Computed values

We ran GGA-PBEsol on scheelite-type lithium lutetium fluoride and found that its volume is 11.5 Å³ per atom.
We ran TPSS on Mg2SSe (space group Pmmn) and found that its computed band gap is 2.23 eV.